Simulation summary

compound  symmetry  case  method  result
GeCrTe$_3$  -  substitutional Al impurity at the Cr site (Al$_{Cr}$) in a sheet, Al doping level: 16.7%  HSEsol  calculated width of the largest electronic gap close to E$_F$ 1.132 eV; calculated ε(lowest unoccupied) − ε(highest occupied) 1.132 eV; total magnetic moment per cell 15 Bohr magnetons; highest spin moment of any atom 3.364 Bohr magnetons
monoclinic In$_2$Ga$_3$AlAs$_6$  Cm, #8  -  HSE06+D3(BJ)  calculated width of the largest electronic gap close to E$_F$ 1.166 eV; calculated ε(lowest unoccupied) − ε(highest occupied) 1.166 eV